First-principles data

InGa3N2As2 (Cm), (010) surface, 5.4 Å film by r²SCAN → electron affinity 4.52 eV
Mg2AgInSe4 (Cm, No. 8) by PET-OMAD-S (machine-learned potential) → V/N 26.7 Å3/atom
CdSe (P42/mnm), (001) surface, 4.3 Å film by HSEsol (remark: doubtful: it includes the strain energy of another functional's geometry) → surface energy 0.34 J m⁻²
marcasite-type nickel diselenide (100) (Pnnm, No. 58), 9.7 Å thick layer by MACE-MPA-0 (machine-learned potential) → surface energy 0.64 J m⁻²